First-principles data

1. CaSnCl6 in P312: r2SCAN elastic constant C33 49.52 GPa, elastic constant C44 18.32 GPa, Poisson's ratio (Hill average) 0.291, longitudinal speed of sound in a polycrystal 3.909 km/s, transverse speed of sound in a polycrystal 2.123 km/s, elastic Debye temperature 236.9 K
2. tetragonal In1 Pd5 Sc4 in P4/mmm: r2SCAN elastic constant C33 162.6 GPa, elastic constant C44 42.91 GPa, Poisson's ratio (Hill average) 0.353, longitudinal speed of sound in a polycrystal 4.758 km/s, transverse speed of sound in a polycrystal 2.266 km/s, elastic Debye temperature 290.6 K
3. BaRu2AsP in I4mm: PBEsol elastic constant C33 95.93 GPa, elastic constant C44 38.28 GPa, Poisson's ratio (Hill average) 0.269, longitudinal speed of sound in a polycrystal 4.639 km/s, transverse speed of sound in a polycrystal 2.610 km/s, elastic Debye temperature 318.7 K
4. HgZnSSe in P63mc: PBEsol elastic constant C33 113.5 GPa, elastic constant C44 17.33 GPa, median energy of the optical transitions 3.854 eV, Poisson's ratio (Hill average) 0.350, longitudinal speed of sound in a polycrystal 3.694 km/s, transverse speed of sound in a polycrystal 1.776 km/s
5. hexagonal Al3 Hf2 Os1 in P6₃/mmc: HSE06 elastic constant C33 324.9 GPa, elastic constant C44 126.3 GPa, Poisson's ratio (Hill average) 0.240, longitudinal speed of sound in a polycrystal 5.412 km/s, transverse speed of sound in a polycrystal 3.165 km/s, elastic Debye temperature 408.9 K
6. tetragonal Ge1 Se2 in P4₁2₁2: rev-vdW-DF2 elastic constant C33 26.07 GPa, elastic constant C44 23.88 GPa, Poisson's ratio (Hill average) 0.246, longitudinal speed of sound in a polycrystal 2.912 km/s, transverse speed of sound in a polycrystal 1.690 km/s, elastic Debye temperature 186.8 K
7. tetragonal B2 In2 P1 Sb3 in P4̄m2: N12 elastic constant C33 119.4 GPa, elastic constant C44 40.19 GPa, Poisson's ratio (Hill average) 0.291, Vickers hardness (empirical estimate) 5.203 GPa, longitudinal speed of sound in a polycrystal 4.486 km/s, transverse speed of sound in a polycrystal 2.434 km/s
8. Ba3CaTe4 in P4/mmm: HSE06 elastic constant C33 74.98 GPa, elastic constant C44 12.88 GPa, Poisson's ratio (Hill average) 0.255, longitudinal speed of sound in a polycrystal 3.413 km/s, transverse speed of sound in a polycrystal 1.957 km/s, elastic Debye temperature 187.5 K
9. tetragonal Si2 W3 in P4/mbm, using the Nb₃Si₂ cell parameters: r2SCAN elastic constant C33 194.0 GPa, elastic constant C44 106.0 GPa, Poisson's ratio (Hill average) 0.341, longitudinal speed of sound in a polycrystal 4.340 km/s, transverse speed of sound in a polycrystal 2.134 km/s, elastic Debye temperature 283.9 K
10. rhombohedral Al2 Au2 Li2 Sr1 in R3̄m, using the SrMg₂Au₂Al₂ cell parameters: r2SCAN elastic constant C33 26.26 GPa, elastic constant C44 5.89 GPa, Poisson's ratio (Hill average) 0.351, longitudinal speed of sound in a polycrystal 2.853 km/s, transverse speed of sound in a polycrystal 1.368 km/s, elastic Debye temperature 162.3 K
11. hexagonal Ag1 Au1 Cs6 O2 in P6̄m2: PBEsol elastic constant C33 27.19 GPa, elastic constant C44 0.90 GPa, Poisson's ratio (Hill average) 0.332
12. trigonal As2 Bi2 Hf3 Ta1 in P3m1: r2SCAN elastic constant C33 183.9 GPa, elastic constant C44 100.8 GPa, Poisson's ratio (Hill average) 0.290, longitudinal speed of sound in a polycrystal 4.001 km/s, transverse speed of sound in a polycrystal 2.177 km/s, elastic Debye temperature 258.4 K